wurtzite ZnO co-doped with Li (4.17% of cation sites) and Y (4.17% of cation sites), stress-free, one quasi-random Zn44Li2Y2O48 cell by r2SCAN+rVV10 → Zn effective coordination number 4.0, average length of bonds to Zn 1.968 Å, Li effective coordination number 4.0, average length of bonds to Li 1.976 Å, Y effective coordination number 4.0, average length of bonds to Y 2.136 Å
wurtzite ZnO co-doped with Na (4.17% of cation sites) and Y (4.17% of cation sites), stress-free, one quasi-random Zn44Na2Y2O48 cell by r2SCAN+rVV10 → Zn effective coordination number 4.0, average length of bonds to Zn 1.969 Å, Na effective coordination number 4.0, average length of bonds to Na 2.208 Å, Y effective coordination number 4.0, average length of bonds to Y 2.142 Å